Calculated properties

HSE06 predicts that B on Al's site next to B on Al's site in wurtzite AlN in P63mc (charge -1, spin 1/2, about C1 symmetry, nucleus: Al with 4 N at 1.88 to 2.01 Å, 3.18 Å from the atom with the most spin) (remark: this charge is never the stable one; the isotropic part lacks core polarization) has a principal ²⁷Al hyperfine value (smallest in size) of 79.6 MHz, a principal ²⁷Al hyperfine value (middle in size) of 79.6 MHz and a principal ²⁷Al hyperfine value (largest in size) of 88.9 MHz.
HSE06 predicts that the (Ti_Mg + Al_Mg) complex in rock-salt magnesium oxide (charge 0, spin 3/2, about C2v symmetry, nucleus: Al with 6 O at 1.91 to 1.99 Å, part of the defect, 3.0 Å from the atom with the most spin) (remark: the isotropic part lacks core polarization) has a principal ²⁷Al hyperfine value (smallest in size) of 21.7 MHz, a principal ²⁷Al hyperfine value (middle in size) of 21.9 MHz and a principal ²⁷Al hyperfine value (largest in size) of 23.5 MHz.